## MgTiIrPt (space group I-4m2), (1 0 0) slab, 10.3 Å film
PBEsol results
work function φ: 4.48 eV

## MgAg2GeS4 (space group I-4)
LDA results
remark: doubtful: it includes the strain energy of another functional's geometry
heat of formation: -0.58 eV per atom

## Ti2In (space group I4/mmm), Zr on the Ti site, 1 in 18
LDA results
density of states N(E) averaged over approximately EF ± 0.4 eV: 1.030 states/eV per atom

## TaNbN (space group P-3m1), neutral N monovacancy (next to 6 Ta), 24-atom cell
OFR2 results
density of states N(E) averaged over approximately EF ± 0.4 eV: 0.536 states/eV per atom

## BaNiO3 (space group P63mc), Nb on the Ni site, 1 in 6
PBEsol results
unit-cell edge length a: 5.640 Å
unit-cell edge length c: 4.842 Å
average nearest-neighbor distance at the 6-coordinate dopant site: 1.992 Å
change in average atomic volume: 2.946 %

## reidite (ZrSiO4)
B1WC results
calculated largest eigenvalue gap in the neighborhood of the Fermi level: 5.830 eV
calculated electronic gap between occupied and empty levels: 5.830 eV
measured: ZrSiO4 (body-centred tetragonal, I41/amd): band gap = 6.5 eV (approximate)

## BaDy2NiO5 (space group Immm), (100) surface, 5.6 Å film
PBEsol results
remark: doubtful
net spin moment: 1.26 μB per atom

## VTe2 (space group P-3m1)
r2SCAN+rVV10 results
density of states N(E) averaged over approximately EF ± 0.4 eV: 0.712 states/eV per atom
degree of spin polarisation around EF: 71.62 %
largest single-site spin moment (m_max): 1.655 μB